Calculated properties

Crystal, Symmetry, System, Method, Remark, Result
SrCa2Ga9, #166, -, DFT (PBEsol), -, formation energy per atom -0.4 eV/atom
BeCuGaSe3, Cm, -, DFT (PBEsol), -, lowest zone-center optical phonon frequency (negative if imaginary) 65.09 1/cm
Sr3Au2Sn4, C2/m, -, DFT (PBEsol), -, formation energy per atom -0.7 eV/atom
Ti3TaWC5, #160, -, HSE06 hybrid DFT, -, density of electronic states g(E) within roughly 0.4 eV on either side of the Fermi level 0.229 states/eV per atom
TiVO4, #109, -, HSE06 hybrid DFT, doubtful, calculated electronic band gap 1.8 eV
U4Pd3PtAu16, #215, -, SevenNet-0 (machine-learned potential), -, formation energy per atom -0.1 eV/atom
RuInI6, C2, "sheet, 1 layer", N12-SX, -, highest spin magnetic moment among all atomic sites 0.836 μB
BeTlSbCl6, #143, "freestanding sheet, 2 layers", DFT-LDA, doubtful, ionization potential (IP) 3.6 eV
Y2H2ClI3, #156, -, HSE03, -, calculated maximum gap around the Fermi energy 3.719 eV; calculated highest occupied to lowest unoccupied eigenvalue gap 3.719 eV
CoPt7, #225, "Cu atom occupying a Co lattice site, 1 in 4", HSE06 hybrid DFT, doubtful: it includes the strain energy of another functional's geometry, substitutional energy 1.0 eV
MnPdO4, #12, "freestanding sheet, 2 layers", mTASK, not the ground state, ionization potential (IP) 7.8 eV
La2Cu5PdAl, #8, -, r2SCAN meta-GGA, -, formation energy per atom -0.3 eV/atom
Hf3Nb2C3N2, -, "slab model of the (110) surface, about 9 Å thick (on the ordered crystal's own axes), with Si for the outermost C", r2SCAN meta-GGA, -, workfunction 4.5 eV
orthorhombic lanthanum indium oxide, -, -, HSE06 hybrid DFT, -, formation energy per atom -2.7 eV/atom
PdAgS4 (010) surface, #13, 3.9 Å film, DFT (PBEsol), -, workfunction 5.2 eV
CdHgGeSe4, I-4, -, DFT (PBEsol), -, volume 26 Å³/atom